Compound; Case; Functional; Remark; Length of the new Si-O bond in the product [Å]
wurtzite CoO(0001) with 5.7 bridging OH per nm² (a model of cobalt's native oxide); reaction O-H* + Si(nPr)(OMe)3 → O-Si(nPr)(OMe)2* + MeOH (Si(nPr)(OMe)3 = trimethoxy(propyl)silane), 1.40 nm² cell; r2SCAN+rVV10; -; 1.60
(101) face of α-cristobalite (SiO2) bearing 4.9 silicon–hydrogen bonds per square nanometer; reaction Si-H* + Hf(MeCp)2Me(OMe) → Si-OMe* + HfH(MeCp)2Me (Hf(MeCp)2Me(OMe) = methoxo(methyl)bis(methylcyclopentadienyl)hafnium), 1.63 nm² supercell; r2SCAN+rVV10; -; 1.61
hydrogen-terminated 4H-SiC(0001) surface with one H bonded to each topmost Si; reaction Si-H* + Hf(MeCp)2Me(OMe) → Si-OMe* + HfH(MeCp)2Me (Hf(MeCp)2Me(OMe) = methoxo(methyl)bis(methylcyclopentadienyl)hafnium), 0.98 nm² supercell; r2SCAN+rVV10; on the hexagonally stacked one of this polytype's two terraces; 1.63
OH-terminated amorphous HfO2 (6.7 OH nm⁻²); reaction O-H* + Si(nPr)Cl3 → O-Si(nPr)Cl2* + HCl (Si(nPr)Cl3 = trichloro(propyl)silane), 1.19 nm² supercell; r2SCAN+rVV10; "one patch of a glass that a learned potential made; other bonds change too"; 1.58